First-principles data

r2SCAN+D3(BJ) predicts that chalcopyrite AgInS2 [I-42d] has a calculated band gap E_g of 0.8 eV. When AgInS2 (I-42d) is measured, the band gap is 1.87 eV (chalcopyrite, 300 K).